Calculated properties

We ran r2SCANh on 3C-CSi [F-43m] and found that its calculated least direct gap is 5.73 eV, its density is 3.24 g/cm³ and its energy above competing phases is -316 meV/atom. In experiments on it, the smallest direct gap is 6.0 eV (3C, 298 K) and the density is 3.2 g/cm³ (3C, 300 K).
When BeGa2O4 [Pnma] is calculated with HSEsol, the calculated least direct gap is 4.95 eV, the density is 4.68 g/cm³ and the energy above competing phases is 46 meV/atom.
When CrLu2O6 [P4_2/nnm] is calculated with HSE06, the calculated least direct gap is 3.70 eV.
When B6O12Te [R-3] is calculated with HSE06, the calculated least direct gap is 5.85 eV.
We ran HSE06 on LiRbSi2Te3 [R3c] and found that its calculated least direct gap is 2.01 eV and its calculated band gap with spin-orbit coupling is 1.83 eV.
When Se3TeW2 [P-6m2] is calculated with HSE06+D3, the calculated least direct gap is 1.66 eV, the calculated band gap with spin-orbit coupling is 1.17 eV, the density is 9.06 g/cm³ and the energy above competing phases is 83 meV/atom.
We ran HSE06 on Lu2O3 [C2/c] and found that its calculated least direct gap is 4.73 eV and its density is 9.36 g/cm³. Experiment gives Lu2O3 (cubic, Ia-3) a band gap of 5.8 eV and a density of 9.41 g/cm³ (298 K).
When (NH3OH)N5·2H2O [P21/c] is calculated with HSE06+D3, the calculated least direct gap is 7.46 eV, the density is 1.50 g/cm³ and the energy above competing phases is 264 meV/atom.
When C2ClY3 [P-3m1] is calculated with HSE06, the calculated least direct gap is 0.93 eV and the density is 4.80 g/cm³.
We ran HSE06 on O9Pb3Sb4 [R3] and found that its calculated least direct gap is 3.04 eV, its calculated band gap with spin-orbit coupling is 2.79 eV, its density is 6.71 g/cm³ and its energy above competing phases is 48 meV/atom.
We ran r2SCANh on CeN2Ra [Cm] and found that its calculated least direct gap is 1.22 eV, its density is 8.45 g/cm³ and its energy above competing phases is 37 meV/atom.
We ran HSE06 on Cl3O3Ta2 [Pmmm] and found that its calculated least direct gap is 1.82 eV, its density is 4.32 g/cm³ and its energy above competing phases is 4 meV/atom.
When Ca2FeH6Pd [P-3m1] is calculated with HSE06, the calculated least direct gap is 1.99 eV.
When BrGeSi [P6_3/mmc] is calculated with r2SCAN, the calculated least direct gap is 1.02 eV.
When B4Li2O7 [I4_1cd] is calculated with HSE06, the calculated least direct gap is 7.83 eV. Experiment gives it an optical gap of 7.3 eV (absorption edge).
We ran HSE06 on Al2GeSb4Zn [P222_1] and found that its calculated least direct gap is 0.72 eV.
When Ag2CdGeO4 [Pmn2_1] is calculated with r2SCAN, the calculated least direct gap is 0.38 eV.
When CdSb3Zn2 [Pnnm] is calculated with HSE06, the calculated least direct gap is 0.37 eV.
When Be3CoSe4 [P-43m] is calculated with HSE06, the calculated least direct gap is 2.78 eV and the calculated band gap with spin-orbit coupling is 2.64 eV.
We ran r2SCAN+U on MoNbO4 [P-42_1m] and found that its calculated least direct gap is 1.48 eV.
We ran HSE06 on Be5STe4 [I-4] and found that its calculated least direct gap is 3.15 eV.
When LaB3O6 [R3] is calculated with HSEsol, the calculated least direct gap is 7.34 eV, the density is 5.23 g/cm³ and the energy above competing phases is 23 meV/atom. Experimentally, LaB3O6 (C2/c) has a density of 4.2 g/cm³ (single crystal, X-ray density, X-ray diffraction).
When AlN2Sc [Pna2_1] is calculated with HSE06, the calculated least direct gap is 4.33 eV.
When F6PbRb2 [P-3m1] is calculated with r2SCAN0, the calculated least direct gap is 7.15 eV, the density is 5.27 g/cm³ and the energy above competing phases is -57 meV/atom.